Calculated properties

crystal	space group	method	volume-normalised absorption cross-section of a small spherical particle in water over 400–700 nm [μm²/μm³]	volume-normalised absorption cross-section of a small spherical particle in water over 700–1350 nm [μm²/μm³]
monoclinic Pt2Cu5Au2	C2/m	r2SCAN	19	4.8